formula	space group	case	theory	calculated direct band gap [eV]
HgCN2	P21/c	+3% biaxial strain in the (010) plane, other dimensions held	r2SCAN+rVV10	2.390